{"compound": "zirconium boride ZrB12", "space_group": "Fm-3m, #225", "method": "PET-OMAD-S (machine-learned potential)", "formation energy from the elements [eV atom⁻¹]": -0.23}
{"compound": "Na6OS5", "space_group": "P31m, #157", "method": "DFT-PBEsol", "formation energy from the elements [eV atom⁻¹]": -0.90}
{"compound": "CdCuGeO4", "space_group": "Pmc21, #26", "method": "MACE-MPA-0 (machine-learned potential)", "formation energy from the elements [eV atom⁻¹]": -1.24}
{"compound": "Hf-Ta-Zr-Fe compound HfTaZr2Fe8", "space_group": "P3m1, #156", "method": "DFT-r2SCAN", "remark": "doubtful: it includes the strain energy of another functional's geometry", "formation energy from the elements [eV atom⁻¹]": -0.12}
{"compound": "Ru-Ir-Ni-Al compound RuIr2NiAl4", "space_group": "R-3m, #166", "method": "LAK", "remark": "doubtful: it includes the strain energy of another functional's geometry", "formation energy from the elements [eV atom⁻¹]": -0.94}
{"compound": "Ge8Pb3Si3", "space_group": "Cm, #8", "method": "DFT-PBE", "formation energy from the elements [eV atom⁻¹]": 0.17}
{"compound": "tungsten molybdenum sulfide W2MoS6", "space_group": "Cm, #8", "method": "PBE+D3(BJ)", "formation energy from the elements [eV atom⁻¹]": -0.98}
{"compound": "LiPO2H2", "space_group": "C2/m", "method": "SevenNet-l3i5 (machine-learned potential)", "remark": "doubtful: it includes the strain energy of another functional's geometry", "formation energy from the elements [eV atom⁻¹]": -1.37}
{"compound": "Ga8S4SeTe3", "system": "two-dimensional crystal", "method": "DFT (LDA)", "remark": "doubtful: it includes the strain energy of another functional's geometry", "formation energy from the elements [eV atom⁻¹]": -0.47}
{"compound": "chromium iron bromide CrFeBr6", "space_group": "R3, #146", "system": "two-dimensional crystal, number of layers: 1", "method": "MACE-MPA-0 (machine-learned potential)", "remark": "not the ground state; doubtful: it includes the strain energy of another functional's geometry", "formation energy from the elements [eV atom⁻¹]": -0.76}
{"compound": "ordered TiSi0.5Ge0.5", "space_group": "C2/m, #12", "method": "PET-MAD-S 1.6 (machine-learned potential)", "formation energy from the elements [eV atom⁻¹]": -0.51}
{"compound": "WMoSe4", "space_group": "Pmma", "method": "optB88-vdW", "remark": "doubtful: it includes the strain energy of another functional's geometry", "formation energy from the elements [eV atom⁻¹]": -0.53}
{"compound": "ordered Sn0.75Si0.25S2", "space_group": "C2/m, #12", "system": "two-dimensional crystal, number of layers: 1", "method": "DFT (LDA)", "remark": "doubtful: it includes the strain energy of another functional's geometry", "formation energy from the elements [eV atom⁻¹]": -0.48}
{"compound": "IPZn2", "space_group": "R3m, #160", "system": "two-dimensional crystal, number of layers: 1", "method": "PBE+D3(BJ)", "formation energy from the elements [eV atom⁻¹]": -0.28}
{"compound": "Lu-Zr-Pt compound LuZrPt4", "space_group": "C2/m, #12", "method": "DFT-PBEsol", "remark": "doubtful: it includes the strain energy of another functional's geometry", "formation energy from the elements [eV atom⁻¹]": -0.92}
{"compound": "ordered Cs0.6K0.4Cl", "space_group": "P4/mmm, #123", "method": "BLYP", "remark": "doubtful: it includes the strain energy of another functional's geometry", "formation energy from the elements [eV atom⁻¹]": -2.15}
{"compound": "Cd3Hg3Se5Te", "space_group": "P3m1, #156", "method": "DFT-PBEsol", "formation energy from the elements [eV atom⁻¹]": -0.35}
{"compound": "Ti-Ta-Al compound TiTa2Al9", "space_group": "C2/m, #12", "method": "DFT-r2SCAN", "formation energy from the elements [eV atom⁻¹]": -0.40}
{"compound": "In3GaTeSe3", "space_group": "Cm", "method": "PBEsol+D3(BJ)", "remark": "doubtful: it includes the strain energy of another functional's geometry", "formation energy from the elements [eV atom⁻¹]": -0.38}
{"compound": "Pb6S5Se", "space_group": "C2/m, #12", "method": "RPBE", "remark": "doubtful: it includes the strain energy of another functional's geometry", "formation energy from the elements [eV atom⁻¹]": -0.46}
{"compound": "niobium tungsten telluride NbWTe4", "space_group": "P-6m2, #187", "method": "WC", "remark": "doubtful: it includes the strain energy of another functional's geometry", "formation energy from the elements [eV atom⁻¹]": -0.23}
{"compound": "magnesium tin arsenide MgSnAs2", "space_group": "R3m, #160", "method": "PET-OMAD-S (machine-learned potential)", "formation energy from the elements [eV atom⁻¹]": -0.22}
{"compound": "lithium gallium chloride LiGaCl4", "space_group": "C2/m, #12", "method": "DFT (LDA)", "remark": "doubtful: it includes the strain energy of another functional's geometry", "formation energy from the elements [eV atom⁻¹]": -1.53}
{"compound": "Zr5Te4", "space_group": "I4/m", "method": "PET-OMAD-S (machine-learned potential)", "formation energy from the elements [eV atom⁻¹]": -0.92}
{"compound": "cadmium chloride CdCl2", "space_group": "R-3m, #166", "system": "two-dimensional crystal, number of layers: 1", "method": "DFT-r2SCAN", "remark": "doubtful: it includes the strain energy of another functional's geometry", "formation energy from the elements [eV atom⁻¹]": -1.36}
{"compound": "Pd-Ni-Ag-In compound PdNiAgIn2", "space_group": "P3m1, #156", "method": "DFT-PBEsol", "formation energy from the elements [eV atom⁻¹]": -0.23}
{"compound": "In6Ga6S6Te5Se", "space_group": "P31m", "method": "DFT (LDA)", "remark": "doubtful: it includes the strain energy of another functional's geometry", "formation energy from the elements [eV atom⁻¹]": -0.43}
{"compound": "Hg5Se3Te3Zn", "space_group": "Cm, #8", "method": "SevenNet-l3i5 (machine-learned potential)", "formation energy from the elements [eV atom⁻¹]": -0.23}
{"compound": "Pt-Pd-Zn compound PtPdZn2", "space_group": "Pmmm, #47", "method": "DFT-PBEsol", "formation energy from the elements [eV atom⁻¹]": -0.58}
{"compound": "hafnium tantalum tungsten carbide HfTa3WC5", "space_group": "Imm2, #44", "method": "DFT-PBEsol", "formation energy from the elements [eV atom⁻¹]": -0.58}
{"compound": "Ca12N4AsP3", "space_group": "Pm", "method": "DFT-PBEsol", "formation energy from the elements [eV atom⁻¹]": -1.15}
{"compound": "AuBr2CsI", "space_group": "Fmmm, #69", "method": "PBE+D3(BJ)", "remark": "doubtful: it includes the strain energy of another functional's geometry", "formation energy from the elements [eV atom⁻¹]": -1.03}